Simulation summary

We ran GGA-PBEsol on orthorhombic AlGa<sub>2</sub>As<sub>3</sub> (Imm2, no. 44) (biaxial ε<sub>∥</sub> = +0.8%, (001) plane) and found that its longest distance from Al to its first shell of neighbours is 2.467 Å and its strain normal to the (001) plane is -0.792 %.

We ran GGA-PBEsol on Ga3AlN4 (Amm2) (+2% uniaxial strain along [010]) and found that its longest distance from Al to its first shell of neighbours is 1.910 Å and its mean transverse strain is -0.517 %.

When monoclinic Al<sub>9</sub>Pt<sub>2</sub> (P2<sub>1</sub>/c, no. 14) (biaxial ε<sub>∥</sub> = +2.25%, (001) plane) is calculated with GGA-PBEsol, the longest distance from Al to its first shell of neighbours is 3.154 Å and the strain normal to the (001) plane is -1.930 %.

We ran r²SCAN on In2AlAsSb2 (Imm2) (+2.4% biaxial strain in the (100) plane) and found that its longest distance from Al to its first shell of neighbours is 2.712 Å and its strain normal to the (100) plane is -1.385 %.

When GaAlP2 (Cm) (+2.4% uniaxial strain along [010]) is calculated with r²SCAN, the longest distance from Al to its first shell of neighbours is 2.382 Å and the mean transverse strain is -0.556 %.

When monoclinic ordered Ga<sub>0.5</sub>Al<sub>0.5</sub>As (Cm, no. 8) (biaxial ε<sub>∥</sub> = +2%, (001) plane) is calculated with r²SCAN, the longest distance from Al to its first shell of neighbours is 2.490 Å and the strain normal to the (001) plane is -1.441 %.

We ran GGA-PBEsol on orthorhombic ordered In<sub>0.4</sub>Ga<sub>0.4</sub>Al<sub>0.2</sub>N (Imm2, no. 44) (biaxial ε<sub>∥</sub> = +2%, (001) plane) and found that its longest distance from Al to its first shell of neighbours is 1.929 Å and its strain normal to the (001) plane is -2.428 %.

We ran r2SCAN+rVV10 on orthorhombic AlB<sub>2</sub>N<sub>3</sub> (Fmm2, no. 42) (pressure: 3 GPa) and found that its longest distance from Al to its first shell of neighbours is 1.791 Å and its change in volume is -6.041 %.